Compound & Symmetry & Case & Method & Remark & Binding energy to the step (from its best terrace site to its best step site, positive if it gathers at steps) [eV] & Change in the step energy per length (on moving the Pb from the terrace to the step) [meV/Å] & Log10 of the ratio of its best step site's occupancy to its best terrace site's (dilute Boltzmann estimate at 25 °C) & Log10 of the ratio of its best step site's occupancy to its best terrace site's (dilute Boltzmann estimate at 200 °C) & Log10 of the ratio of its best step site's occupancy to its best terrace site's (dilute Boltzmann estimate at 400 °C) \\
\hline
Cu & Fm-3m & lead impurity atom on the (100) facet, on unreconstructed stepped (9 -1 1) with 11.4 Å terraces and step edges parallel to [011], one Pb every 7.6 Å along the step direction & r2SCAN+rVV10 on rescaled PBEsol geometries & not checked against measurements & 0.10 & -13 & 1.6 & 1.0 & 0.7 \\